Computed values

According to optB86b-vdW on r2SCAN geometries, vacancy-mediated migration of Cr in V₂N [P3̄1m] (V-site substitutional–vacancy pair, vacancy also on the V site) (remark: not checked against measurements) has a solute-vacancy binding energy (positive if they attract) of 0.15 eV.

According to harmonic transition-state theory on r2SCAN+rVV10//rev-vdW-DF2, the reaction Ru(tmm)(CO)3* → Ru(CO)3* + tmm* on Ru(10-15) precovered with 2.4 tmm per nm² (1.69 nm² cell, tmm: trimethylenemethane) (remark: the same calculation in rev-vdW-DF2 missed its lab check on clean surfaces' barriers; the barrier may be far too high, as the path may not begin at the reactant's lowest pose; may be too fast, as any rise to the separated fragments isn't counted) has a log10 of the reaction probability per collision from the gas (300 °C, if the layer doesn't block it) of 0.0.

At the PW6B95-D3(BJ)//ωB97X-D3(BJ) level, the reaction GeCl₄(g) + Si₂Cl₆(g) → GeCl₃SiCl₃(g) + SiCl₄(g) (remark: not checked against measurements) shows an activation enthalpy at 298 K (from separated reactants, singlet path) of 282.9 kJ/mol.

According to r2SCAN+rVV10, the reaction In(CH3)3(g) → In(CH3)2* + CH3* (dissociative adsorption; In(CH3)2 goes to the P atom and CH3 to the In atom) at two bonded surface atoms (bare In and bare P) on pristine (110) facet of InP (1.47 nm² surface cell) (remark: this method missed its lab check on barriers; a barrierless path may exist; a lower path may exist; other bonds change too) has an activation barrier (from the start of the path) of 0.51 eV, a transition-state energy (relative to the separated reactants) of -0.95 eV and a reverse barrier of 0.56 eV.

At the B2GP-PLYP-D3(BJ)//ωB97X-D3(BJ) level, the gas-phase dissociative ionization e⁻ + Pt(NH2)(acac) → Pt(NH2) + acac⁺ (rearranged) + 2 e⁻ (acac: acetylacetonato) (remark: not checked against measurements) shows a thermochemical threshold energy at 0 K of 11.99 eV.

At the TASK level, near-interface N_Si in the SiO₂/Si(001) system (depth 1.5 Å in Si (interface 2), 2 O + 2 Si coordination) (remark: one site in one model; one charge is only metastable; includes a wider rearrangement of the stack; its rebonding leaves an atom further out short of a bond; the same calculation in HSE06 missed its lab check) shows a transition level above valence band of Si (+1/0) of -0.30 eV.

At the RPBE+D4 level, migration of Co atoms through the bulk copper lattice (remark: the same calculation in r2SCAN missed its lab check) shows an activation energy including any defect formation of 2.73 eV.

According to DFT-PBEsol, GaN:Li,Si (4.17 and 8.33 cat%, respectively), layered hexagonal structure with the layers fixed flat (fully relaxed, single Ga₄₂Si₄Li₂N₄₈ SQS) (remark: the same calculation in HSE06 missed its lab check) has a computed band gap (counting any defect levels) of 1.4 eV.

According to r2SCAN-D4/SMD//B3LYP-D4, the aqueous cleavage of the Si-Si bond of Si(NH₂)₃-SiH₃ (a cluster model of silicon-rich nitride) by HF₂⁻ (with 3 extra explicit water molecules and 1 M etchant, via an associative route) (remark: this method missed its lab check; the change with temperature is unreliable; probably overstates the barrier, as another protonated group would leave first; a lower path may exist) has a log10 of the Eyring rate per bond in s⁻¹ (80 °C, 1 mol/L of etchant) of 3.3.

At the harmonic transition-state theory on RPBE//rev-vdW-DF2 level, the splitting of surface-bound CH₃OH into surface-bound CH₃O and H on the rhodium (111) surface already carrying 1.9 ethylcyclopentadienyl ligands per square nanometer (1.57 nm² surface supercell) shows a log10 of the forward rate constant in s⁻¹ (200 °C) of 2.0, a log10 of the forward rate constant in s⁻¹ (300 °C) of 3.7, a log10 of the forward rate constant in s⁻¹ (400 °C) of 4.9 and a log10 of the backward rate constant in s⁻¹ (300 °C, per site at unit coverages) of 7.9.

At the LAK on r2SCAN geometries level, an O atom (bonded to 4 Zn; 2.51 Å from the defect) at an O vacancy holding one H (charge -1; as H on metal; the missing O was bonded to 2 In and 2 Zn; nearest metals In at 1.4 Å, In at 2.3 Å, Zn at 2.4 Å, Zn at 3.1 Å and Zn at 3.1 Å) in non-crystalline In–Ga–Zn oxide with [In]:[Ga]:[Zn] = 2:1:3 (remark: such values missed their lab check; a learned potential made the glass; it may ionize in a larger cell; metals trap two of the electrons, and in HSE06 such forms are almost never as stable as charge +1; the sign means little, as η is near 1) shows a quadrupole coupling C_Q of ¹⁷O of -1.23 MHz.

At the r2SCAN on HSE06 geometries level, Y on C's site in C [Fd-3m] (charge +2, spin 3/2, about C3v symmetry, nucleus: C with 4 C at 1.52 to 1.54 Å, 3.57 Å from the atom with the most spin, mean of 6 alike) (remark: the ground state is unsure; in a test radical the isotropic part was over 25% off the all-electron value) shows an isotropic ¹³C hyperfine coupling a of 5.25 MHz and an axial ¹³C hyperfine coupling b (A∥ = a + 2b) of 0.89 MHz.